cubic Ti2CuSe4 in Fd-3m by DFT-r2SCAN → mean Bader charge (Cu) 0.48 e, mean Bader charge (Ti) 1.67 e, mean Bader charge (Se) -0.96 e
tetragonal Rh2Hf2Y in I4/mmm by DFT-r2SCAN → mean Bader charge (Y) 1.68 e, mean Bader charge (Hf) 1.27 e, mean Bader charge (Rh) -2.11 e
orthorhombic Co3La in Pmmn by DFT-r2SCAN → mean Bader charge (La) 1.38 e, mean Bader charge (Co) -0.46 e
tetragonal K3Cr(O2)4 (potassium tetraperoxochromate(V)) in I-42m by DFT-r2SCAN → mean Bader charge (K) 0.88 e, mean Bader charge (Cr) 2.05 e, mean Bader charge (O) -0.59 e
orthorhombic GaScCa in Pnma by DFT-r2SCAN → mean Bader charge (Ca) 1.30 e, mean Bader charge (Sc) 1.32 e, mean Bader charge (Ga) -2.62 e
trigonal GaVTiN in P-3m1 by DFT-r2SCAN → mean Bader charge (Ti) 1.44 e, mean Bader charge (V) 1.20 e, mean Bader charge (Ga) -0.82 e, mean Bader charge (N) -1.82 e
SrMgPdAg in R3m by DFT-r2SCAN → mean Bader charge (Sr) 1.37 e, mean Bader charge (Mg) 1.41 e, mean Bader charge (Pd) -1.67 e, mean Bader charge (Ag) -1.11 e
KZnBr3·2H2O in P21/c by DFT-r2SCAN → mean Bader charge (K) 0.87 e, mean Bader charge (Zn) 1.10 e, mean Bader charge (O) -1.24 e, mean Bader charge (H) 0.62 e, mean Bader charge (Br) -0.66 e
MgCu5In2 in P4/mmm by DFT-r2SCAN → mean Bader charge (Mg) 1.59 e, mean Bader charge (Cu) -0.33 e, mean Bader charge (In) 0.04 e
orthorhombic Ru5FeTi6 in Immm by DFT-r2SCAN → mean Bader charge (Ti) 1.43 e, mean Bader charge (Fe) -1.00 e, mean Bader charge (Ru) -1.51 e
monoclinic BiAu2Ag2 in C2/m by DFT-r2SCAN → mean Bader charge (Ag) 0.13 e, mean Bader charge (Au) -0.38 e, mean Bader charge (Bi) 0.49 e
tetragonal NbSrLi2F8 in I-4 by DFT-r2SCAN → mean Bader charge (Li) 0.92 e, mean Bader charge (Sr) 1.73 e, mean Bader charge (Nb) 2.74 e, mean Bader charge (F) -0.79 e
tetragonal AuIr3Sr2Sb4 in P-4m2 by DFT-r2SCAN → mean Bader charge (Sr) 1.44 e, mean Bader charge (Ir) -1.13 e, mean Bader charge (Au) -0.66 e, mean Bader charge (Sb) 0.30 e
orthorhombic Cu2Pt3Fe3 in Immm by DFT-r2SCAN → mean Bader charge (Fe) 0.75 e, mean Bader charge (Pt) -0.81 e, mean Bader charge (Cu) 0.10 e
orthorhombic Ir2MoSi3 in Pmc2_1 by DFT-r2SCAN → mean Bader charge (Mo) 0.38 e, mean Bader charge (Ir) -1.40 e, mean Bader charge (Si) 0.81 e
Rb2MgU2S6 in C2/m by r2SCAN+rVV10 → mean Bader charge (Rb) 0.82 e, mean Bader charge (Mg) 1.71 e, mean Bader charge (U) 2.10 e, mean Bader charge (S) -1.26 e
La5Al2Te2 in Cmce by r2SCAN+rVV10 → mean Bader charge (La) 1.19 e, mean Bader charge (Al) -1.54 e, mean Bader charge (Te) -1.44 e
Bi2CoPdO6 in P21/c by r2SCAN+U → mean Bader charge (Bi) 1.98 e, mean Bader charge (Co) 1.43 e, mean Bader charge (Pd) 1.42 e, mean Bader charge (O) -1.13 e
monoclinic CuCaBa2Sb2F14 in C2/c by r2SCAN+U → mean Bader charge (Ba) 1.76 e, mean Bader charge (Ca) 1.71 e, mean Bader charge (Cu) 1.40 e, mean Bader charge (Sb) 2.24 e, mean Bader charge (F) -0.79 e
orthorhombic PdIrHf2 in Cmcm by DFT-r2SCAN → mean Bader charge (Hf) 1.73 e, mean Bader charge (Ir) -2.17 e, mean Bader charge (Pd) -1.30 e
tetragonal Ba2SeO5 in I4mm by DFT-r2SCAN → mean Bader charge (Ba) 1.63 e, mean Bader charge (Se) 2.77 e, mean Bader charge (O) -1.21 e
tetragonal Ga4ZnAg3La2 in P-4m2 by DFT-r2SCAN → mean Bader charge (La) 1.56 e, mean Bader charge (Ag) -0.75 e, mean Bader charge (Zn) -0.18 e, mean Bader charge (Ga) -0.17 e
Sr3Mg7Zn2 in R-3m by DFT-r2SCAN → mean Bader charge (Sr) 1.22 e, mean Bader charge (Mg) 0.25 e, mean Bader charge (Zn) -2.71 e
Rb2CaCeSe4 in P2/m by r2SCAN+rVV10 → mean Bader charge (Rb) 0.79 e, mean Bader charge (Ca) 1.50 e, mean Bader charge (Ce) 1.87 e, mean Bader charge (Se) -1.24 e